AgAs3 (R-3m), (11-26) surface / r²SCAN+rVV10 / surface energy per unit area 0.57 J/m2
Fe4AlGe (F-43m) / r2SCAN / ρ 6.72 g/cc / signed distance to the hull of all other phases (positive above) 256 meV atom⁻¹ / energy of cohesion 4.25 eV/atom / electronic density of states at the Fermi level N(EF) 0.57 per eV per atom
AgCo4GaSe8 (F-43m) / r2SCAN / theoretical energy gap 0.52 eV
AlSiTe3 (P-31m), temperature: 300 / Boltzmann equation in PET-MAD, on a structure that the potential relaxed and DFT didn't / ratio of coherences' conductivity κC to total lattice thermal conductivity at 300 K (Boltzmann equation, machine-learned force field) 3.96 % / Γ_4ph/Γ_total of heat-carrying modes (300 K, BTE, ML potential) 5.8 % / MLIP-BTE mean free path Λ50 at 50% thermal conductivity accumulation at 300 K 49.1 nm / a-axis lattice thermal conductivity at 300 K (BTE, machine-learned potential) 6.29 W/(m·K) / κL along b at 300 K (BTE, MLIP) 6.29 W/(m·K) / κph ∥ c (300 K, BTE, ML potential) 0.87 W/(m·K)